NaAgLiRhH₆ [P3m1, #156] was studied in r²SCAN (remark: doubtful: the cell and its end members may not have kept one structure), where its mixing enthalpy with respect to P3̄m1 Na₂LiRhH₆ and P3̄m1 Ag₂LiRhH₆ equals 10.76 meV atom⁻¹.